DFT results

GaBAsSb [R3m, no. 160], under biaxial strain of +2.4% in the (0001) plane, other dimensions fixed
functional: MACE-MPA-0 (machine-learned potential)
E_strain: 12.17 meV/atom
mean in-plane stress (negative in compression): 3.635 GPa

2H-carborundum, (11-20) in-plane biaxial strain of -0.8%
functional: MEAM (force field)
E_strain: 2.182 meV/atom
mean in-plane stress (negative in compression): -4.250 GPa

ScAlN2 [R-3m], +3.38% shear strain between [0001] and [11-20]
functional: GGA-PBE
E_strain: 4.897 meV/atom
shear stress σs: 4.710 GPa

platinum monosulfide [P4_2/mmc, no. 131], (001) in-plane biaxial strain of -1%
functional: AM05
E_strain: 1.873 meV/atom
mean in-plane stress (negative in compression): -1.584 GPa